- AuRb₂I₅ in I4mm, no. 107: r2SCAN+rVV10 shifted to the HSE06 gap ordinary refractive index at 589 nm 0.63, index of refraction along c at a wavelength of 589 nm 1.93
- Sr2NAt in R-3m: r2SCAN shifted to the HSE06 gap + spin-orbit coupling ordinary refractive index at 589 nm 2.55, index of refraction along c at a wavelength of 589 nm 2.60
- BaCaLaSbO6 in P-1: r2SCAN shifted to the HSE06 gap refractive index n at 44° from [010] (λ = 589 nm) 1.93, RI at 589 nm (19° from the c axis) 1.94, refractive index for 589 nm light polarised at an angle of 40° to the a-axis 1.96
- K₂PbB₂O₆ in R3̄m, no. 166: r2SCAN shifted to the HSE06 gap ordinary refractive index at 589 nm 1.85, index of refraction along c at a wavelength of 589 nm 1.74
- Sr2La2Cr3MoO12 in C2/m: r2SCAN+U shifted to the HSE06 gap b-axis refractive index at 589 nm 2.43, refractive index for 589 nm light polarised at an angle of 29° to the a-axis 2.46, RI at 589 nm (10° from the c axis) 2.61
- Tl₂Zn(H₂P₂O₇)₂·2H₂O in P1̄, no. 2: r2SCAN shifted to the HSE06 gap + spin-orbit coupling refractive index for 589 nm light polarised at an angle of 41° to the a-axis 1.66, refractive index n at 27° from [010] (λ = 589 nm) 1.66, RI at 589 nm (24° from the c axis) 1.69
- MnZnBaTe₃ in Cmcm, no. 63: r2SCAN+rVV10 shifted to the HSE06 gap refractive index n_a at 589 nm 3.12, b-axis refractive index at 589 nm 3.04, index of refraction along c at a wavelength of 589 nm 3.22
- Bi₂YNa₃Se₆ in C2/m, no. 12: r2SCAN+rVV10 shifted to the HSE06 gap refractive index n for 589 nm light polarised normal to (001) 2.98, refractive index n_a at 589 nm 3.35, b-axis refractive index at 589 nm 3.36
- Tl3MnIn3Br8 in R-3m: r2SCAN+U+rVV10 shifted to the HSE06 gap ordinary refractive index at 589 nm 2.34, index of refraction along c at a wavelength of 589 nm 2.33
- NpYK₂Te₄ in P2/m, no. 10: r2SCAN+rVV10 shifted to the HSE06 gap n(589 nm) nearly ⊥ ab 2.59, refractive index for 589 nm light polarised at an angle of 6° to the a-axis 3.02, b-axis refractive index at 589 nm 3.16
- NpFr₂F₆ in P3̄m1, no. 164: r2SCAN shifted to the HSE06 gap ordinary refractive index at 589 nm 1.56, index of refraction along c at a wavelength of 589 nm 1.54
- CrHPO₃·2H₂O in P2₁2₁2₁, no. 19: r2SCAN+U shifted to the HSE06 gap refractive index n_a at 589 nm 1.59, b-axis refractive index at 589 nm 1.58, index of refraction along c at a wavelength of 589 nm 1.58